F5FeGa (C2/m, monoclinic) was studied in r2SCAN+U, where its calculated band gap equals 3.10 eV.
Within HSE, Au6CaSi2 (P4/mmm, tetragonal) is found to have a calculated band gap of 0.00 eV.
Within HSE, GaNaO5U (C2/c, monoclinic) is found to have a calculated band gap of 3.87 eV.
Within HSE, Al2P3Rb3 (P21/m, monoclinic) is found to have a calculated band gap of 2.36 eV.
LiN3Zr2 (Immm, orthorhombic) was studied in HSE, where its calculated band gap equals 1.60 eV.
Within HSE, ordered Y3GeTe0.5Se1.5 (C2/m, monoclinic) is found to have a calculated band gap of 0.00 eV.
CrNpO6Sr (P-31c, trigonal) was studied in HSE, where its calculated band gap equals 2.34 eV.
Within r²SCAN, Pt2Ti2Y (I4/mmm, tetragonal) is found to have a calculated band gap of 0.00 eV.
AsB3O6 (C2/c, monoclinic) was studied in HSE, where its calculated band gap equals 5.71 eV.
Within r2SCAN+rVV10, CuEuScTe3 (Cmcm, orthorhombic) is found to have a calculated band gap of 0.07 eV.
Within HSE, CdCsF6Rh (Imma, orthorhombic) is found to have a calculated band gap of 3.36 eV.
Within HSE, Sc2Rh5Ir (Pbam) is found to have a calculated band gap of 0.00 eV.